Calculated properties

BiLaOSe₂ (P4/nmm) / optB86b-vdW / ΔHf: -1.81 eV atom⁻¹
ordered CdTe₀.₂₅Se₀.₇₅ (P-43m) / r2SCAN+rVV10 / ΔHf: -0.66 eV atom⁻¹